Compound  System  Theory  Remark  Quadrupole coupling C_Q of ¹⁷O [MHz]
low-density non-crystalline InGaZnO4 (mass density 4.75 g/cm³)  O atom (bonded to 3 In; 2.87 Å from the defect) at interstitial H (charge -1; as a hydroxyl; nearest metals Zn at 2.3 Å, Ga at 2.3 Å, In at 2.6 Å, In at 2.8 Å and In at 2.8 Å)  LAK on r²SCAN geometries  such values missed their lab check; a learned potential made the glass; it may ionize in a larger cell; metals trap two of the electrons, and in HSE06 such forms are almost never as stable as charge +1; includes a lasting rearrangement of the glass  5.43